Simulation summary

Formula	Symmetry	System	Functional	Remark	Result
gas-phase abstraction pathway from Hf(CH$_{3}$O)$_{4}$ + Cl to Hf(CH$_{3}$O)$_{3}$(HCHO) + HCl	-	-	r²SCAN-D4//ωB97X-D3(BJ)	the same calculation in ωB97M-V missed its lab check on transition metals' reaction enthalpies	heat of reaction ΔH at 298 K -55.2 kJ/mol
alpha-quartz silicon(IV) oxide	P3$_{2}$21, No. 154	point defect $\mathrm{Os_{Si}}$, charge -1, spin 3/2, about C2 symmetry, nucleus: Os with 4 O at 1.93 to 1.94 Å, part of the defect and with the most spin	PBEsol on HSE06 geometries	transition-metal guests' couplings missed their lab check; much of the isotropic part may be the PAW potential's error; the PAW potential made test molecules' isotropic parts too large; the orbital term is left out, and may be large; the isotropic part lacks core polarization	isotropic hyperfine interaction constant for the osmium-189 nucleus -211 MHz
O vacancy near the interface of orthorhombic Hf$_{0.5}$Zr$_{0.5}$O$_{2}$(100) on amorphous Al$_{2}$O$_{3}$	-	depth in a-Al$_{2}$O$_{3}$ = 0.0 Å, relative to interface 1	TASK	one site in one model; a lower structure may be missing; the same calculation in HSE06 missed its lab check	ε(+2/+1) above the valence band of orthorhombic-phase Hf$_{0.5}$Zr$_{0.5}$O$_{2}$ 3.91 eV
zinc monoxide (ZnO)	-	point defect $\mathrm{Rh_{Zn}}$, charge +2, spin 1/2, about Cs symmetry, nucleus: O with 1 Rh at 1.93 Å and 3 Zn at 2.00 to 2.09 Å, 1.93 Å from the atom with the most spin, mean of 2 alike	HSE06	-	isotropic part of the ¹⁷O hyperfine tensor -35.1 MHz; electron–nuclear dipolar coupling constant T for ¹⁷O (A∥ = A$_{iso}$ + 2T) -23.1 MHz; eQV_zz/h at the ¹⁷O nucleus 5.09 MHz; EFG asymmetry parameter η 0.80; Voronoi spin population of the atom 0.130 electrons; atomic s spin population ρ$_{s}$ (PAW sphere) 0.004 electrons
alpha-aluminium oxide	-	nearest-neighbor $\mathrm{C_{Al}}$–$\mathrm{Zn_{Al}}$ pair, charge +3, spin 3/2, about C3 symmetry, nucleus: Zn with 3 O at 1.88 Å, part of the defect, 5.19 Å from the atom with the most spin	r²SCAN on HSE06 geometries	a state with opposed spins is lower; the ground state is unsure; the isotropic part lacks core polarization	a$_{iso}$(⁶⁷Zn) 0.12 MHz; axial hyperfine parameter b(⁶⁷Zn) (where A∥ = a + 2b) 0.03 MHz
titanium monosilicide (TiSi)	Pnma, No. 62	nearest-neighbor $\mathrm{C_{i}}$–$\mathrm{V_{Ti}}$ pair, in a hole beside the vacant site	r2SCAN	-	ΔV$_{rel}$, 192-site supercell 2.9 Å^3; d$_{min}$(defect–Si) 1.89 Å; separation between the C defect and the vacancy center 2.90 Å; Bader charge on the C point-defect atom -2.41 e
initially bare rutile GeO2(110), after replacing 8.4 O per nm² by S	-	1.07 nm² cell	rev-vdW-DF2//r²SCAN+rVV10	a rebuilt layer, which a real surface needn't reach; sensitive to the slab's thickness	vacuum level offset between the modified and unmodified surfaces (modified minus unmodified), referenced to the bulk-like region of the slab -0.03 eV
interfacial N dangling bond backed by three Ga, with F added, in SiO$_{2}$ on the polar faces of GaN	-	interface 2 (SiO$_{2}$ on N-polar GaN(000-1)), 1.1 Å into the GaN	HSE06	one site in one model; a metastable level; a lower structure may be missing; a nearby site is lower; a lower state of another sort isn't counted; the carrier is trapped on other atoms nearby; this method missed its lab check	+1/0 CTL relative to the GaN VBM 0.36 eV
wurtzite beryllium monoxide	-	nearest-neighbor $\mathrm{F_{O}}$–$\mathrm{Li_{Be}}$ pair, most stable geometry for each charge state	HSE06	not checked against measurements	(+1/0) charge transition level above the VBM at -1.5% hydrostatic volume change 0.186 eV; (+1/0) charge transition level above the VBM at +1.5% hydrostatic volume change 0.245 eV; defect level E(+1/0) − E$_{v}$, (001) biaxial strain of -2% 0.061 eV; defect level E(+1/0) − E$_{v}$, (001) biaxial strain of +2% 0.266 eV; defect level E(+1/0) − E$_{v}$ in the most stable orientation, uniaxially stressed along [100] to -1% strain 0.191 eV; defect level E(+1/0) − E$_{v}$ in the most stable orientation, uniaxially stressed along [100] to +1% strain 0.223 eV
zircon-type hafnium(IV) silicate	-	nearest-neighbor $\mathrm{B_{Si}}$–$\mathrm{H_{i}}$ pair, defect charge of 0	r2SCAN	such values missed their lab check, which had only other elements	ΔE$_{B}$(Hf 4f) w.r.t. perfect bulk (initial-state approx., 1 atom, 2.8 Å from defect center) 0.06 eV; initial-state ΔE$_{B}$(Hf 4f), defective minus perfect crystal, for a single atom 3.2 Å from the defect centre (lower signed value of 2 site types there) -0.09 eV; initial-state Hf 4f core-level shift (CLS, binding-energy scale) from pristine bulk for one atom in the shell 3.2 Å from the defect center, higher in value of the shell's 2 site classes 0.15 eV; ΔE$_{B}$(Hf 4f) w.r.t. perfect bulk (initial-state approx., 1 atom, 3.3 Å from defect center) -0.13 eV
In-Ga-Zn oxide (amorphous, 4:1:1 metal atomic ratio)	-	In atom (bonded to 6 O; 2.58 Å from the defect) at interstitial H (charge -1; as a hydroxyl; nearest metals Zn at 2.3 Å, In at 2.6 Å, In at 2.6 Å, Zn at 2.9 Å and In at 3.0 Å)	HSE06 on r²SCAN geometries	such values missed their lab check, which had only other elements; a learned potential made the glass; it may ionize in a larger cell; metals trap two of the electrons, and in HSE06 such forms are almost never as stable as charge +1	QCC C_Q for In-115 -164 MHz
CuInP$_{2}$Se$_{6}$ monolayer, CuInP$_{2}$S$_{6}$ structure type	-	strain: -4% biaxial, structure: nonpolar, lattice: as in the polar phase	r2SCAN	not checked against measurements	total energy minus that of the polar form 10.41 meV per 10-atom cell
(110)-oriented germanium in which every top surface atom carries one F atom	-	etch step (*Ge)(*GeF)GeF2 + HF(g) → (*Ge)GeF3 + *GeHF (HF breaking the Ge-Ge chain bond; once the site has reacted with 1 F2), periodic slab with a lateral area of 1.36 nm²	HSE06-D3(BJ)//r²SCAN+rVV10 with a ωB97M-V cluster correction	not checked against measurements	ΔE$_{ads}$ prior to reaction (< 0 when bound) -0.40 eV; energy of reaction (infinitely separated reactants to product) -0.48 eV
In-Ga-Zn oxide (amorphous, 1:1:2 metal atomic ratio)	-	In atom (bonded to 6 O; 3.93 Å from the defect) at an O vacancy (charge 0; the missing O was bonded to 1 Ga and 2 Zn; nearest metals Zn at 1.6 Å, Ga at 1.6 Å, Zn at 2.1 Å, Zn at 3.3 Å and Ga at 3.3 Å)	LAK on r²SCAN geometries	such values missed their lab check, which had only other elements; a learned potential made the glass; includes a lasting rearrangement of the glass; the sign means little, as η is near 1	QCC C_Q for In-115 141 MHz
Mo(N(CH$_{3}$)$_{2}$)4(ads) → Mo(CH$_{3}$NCH$_{2}$)(N(CH$_{3}$)$_{2}$)3(ads) + H(ads) on the Mo(321) surface precovered with 10.8 NH per nm²	-	simulation cell of 1.67 nm² in the surface plane	harmonic transition-state theory on rev-vdW-DF2	this method missed its lab check on clean surfaces' barriers; may be too fast, as any rise to the separated fragments isn't counted	decadic logarithm of the forward rate coefficient in s⁻¹ at 200 °C 4.3; decadic logarithm of the forward rate coefficient in s⁻¹ at 300 °C 5.6; decadic logarithm of the forward rate coefficient in s⁻¹ at 400 °C 6.5; log10 γ (reaction probability per gas-phase collision with the surface, no blocking by the layer, 300 °C) -6.5
Ga-substituted polar orthorhombic Hf$_{0.5}$Zr$_{0.5}$O$_{2}$ with Ga on 12.5% of cation sites and 3.12% of the O sites vacant to compensate it	-	(001) layer under equibiaxial strain of -2%, one Hf$_{14}$Zr$_{14}$Ga$_{4}$O$_{62}$ special quasi-random cell, domain-wall-free switching with interchange of spacer and polar sublayers	r²SCAN+rVV10	-	average relative displacement of anions and cations on polarization reversal 0.469 Å; path-averaged dynamical charge of the anion -2.02 e
tin interstitial in amorphous hydrogenated silicon, 10 at.% hydrogen	-	charge state q = +2, lowest-energy site per supercell, averaged over supercells	r2SCAN	this method missed its lab check; a learned potential made the glass	nearest-neighbour distance from Sn 2.61 Å
wet-etch step in which HF$_{2}$⁻(aq) breaks the Si-Si bond of Si(OH)$_{3}$-Si(SiH$_{3}$)(GeH$_{3}$)$_{2}$ (cluster model of SiGe)	-	explicit solvation by 3 further H2O, 1 mol dm⁻³ etchant, by an associative mechanism	LC-ωPBE-D3(BJ)/SMD//B3LYP-D4	this method missed its lab check	effective activation Gibbs energy at 25 °C (maximum rise above the lowest preceding minimum, reactants included) 59.3 kJ/mol; log10(k$_{Eyring}$/s⁻¹) per bond at 25 °C with 1 mol/L etchant 2.4
clean gold (111) surface	-	ordered monolayer of the carboxylic acid C7H5F9O2 (R-COOH → RCOO* + ½ H2, R = 1H,1H,2H,2H-perfluorohexyl), coverage 3.43 molecules nm⁻², 1 per surface cell	r²SCAN+rVV10 on rev-vdW-DF2 geometries	not checked against measurements; without the herringbone reconstruction	grafting energy per molecule from the vapour onto the ungrafted surface (favourable when negative) -0.32 eV; work function Φ of the uncoated substrate 5.28 eV
amorphous In-Zn oxide (In:Zn = 5:1)	-	O atom (bonded to 4 In; 3.44 Å from the defect) at interstitial H (charge -1; as a hydroxyl; nearest metals Zn at 2.6 Å, In at 2.6 Å, In at 2.7 Å, In at 2.8 Å and In at 2.8 Å)	r2SCAN	not checked against measurements; a learned potential made the glass; it may ionize in a larger cell; metals trap two of the electrons, and in HSE06 such forms are almost never as stable as charge +1; includes a lasting rearrangement of the glass; without the cell's charged background, about 0.2 eV higher per unit of positive charge; with the core hole its sign may differ	ΔE$_{B}$(O 1s, initial state) with respect to the pristine-film O average -0.19 eV; O 1s binding energy shift in the initial-state approximation, relative to the same atom without the defect -0.73 eV
In-Ga-Zn oxide (amorphous, 10:1:1 metal atomic ratio)	-	O atom (bonded to 4 In; 3.43 Å from the defect) at an O vacancy (charge +2; the missing O was bonded to 3 In; nearest metals In at 1.8 Å, In at 2.4 Å, In at 2.5 Å, In at 3.2 Å and In at 3.3 Å)	HSE06 on r²SCAN geometries	such values missed their lab check; a learned potential made the glass	¹⁷O quadrupole coupling C_Q (eQV_zz/h) -2.25 MHz
am-Ga$_{2}$O$_{3}$	-	O atom (bonded to 2 Ga; to 3 Ga without the defect; 1.68 Å from the defect) at an O vacancy (charge +2; the missing O was bonded to 3 Ga; nearest metals Ga at 1.6 Å, Ga at 2.0 Å, Ga at 2.1 Å, Ga at 3.6 Å and Ga at 3.6 Å)	r2SCAN	not checked against measurements; a learned potential made the glass; includes a lasting rearrangement of the glass; without the cell's charged background, about 0.2 eV higher per unit of positive charge; with the core hole its sign may differ	ΔE$_{B}$(O 1s, initial state) with respect to the pristine-film O average -0.40 eV; O 1s binding energy shift in the initial-state approximation, relative to the same atom without the defect -0.41 eV
an extra Ni atom in amorphous SiOCN with 11% H	-	charge +1, Fermi level at mid-gap, mean over cells' lowest sites	DD-PBE0 on r²SCAN geometries	not checked against measurements; the glass is a bond-switching model	E$_{sol}$ (ref. free Ni atom) -1.84 eV
SiFI adsorbed on the Co/Si-terminated CoSi$_{2}$(110) surface	-	-	rev-vdW-DF2	this method missed its lab check	reaction energy of formation from gaseous HF, SiH$_{4}$, HI and H$_{2}$ -2.88 eV